Simulation summary

When the (0001) surface of Re5Pd2 in R-3m is calculated with DFT (r2SCAN), the surface energy is 1.5 J/m2.
When Tl2SiF6 in P63mc is calculated with DFT (r2SCAN), the net moment is 0.0 μB/atom.
We ran DFT (r2SCAN) on the lanthanum vanadium oxide LaVO3 in Pnma, orthorhombic and found that its energy of formation is -3.3 eV/atom.
We ran hybrid DFT (HSE06) on Cu3Hg2Al3Te8 in P-4 and found that its theoretical band gap is 1.4 eV.
When the (230) facet of copper zinc gallium telluride CuZn2GaTe4 in Pc, monoclinic is calculated with DFT (r2SCAN), the surface energy is 0.3 J/m2.
When NaGdO2 in R-3m is calculated with DFT (r2SCAN), the energy of formation is -2.9 eV/atom.
We ran DFT (r2SCAN) on the zinc thorium selenide ZnThSe3 in Cmcm, orthorhombic and found that its energy of formation is -1.5 eV/atom.
When the (01-15) La2Al2Si2As surface in R-3m, rhombohedral is calculated with r2SCAN+rVV10, the surface energy is 0.9 J/m2.